We ran DFT (r2SCAN) on In substituting for Si (site 2 of 5) in SnSi5C6 (Cm) (1 in 15) and found that its substitution energy is 3.32 eV.